At the r2SCAN+rVV10 level, AgTe7 (C2) shows a formation energy of 0.0 eV per atom.
At the r2SCAN level, ScZr3Ru4 (Im-3m, No. 229) shows a formation energy of -0.7 eV per atom.